Calculated properties

Bi4TeSe5 [Cm] / rVV10 / energy of formation: -0.36 eV/atom
trigonal HgMn3Se3Te [P3m1, no. 156] / hybrid DFT (HSE06) (remark: not the ground state) / energy of formation: -0.80 eV/atom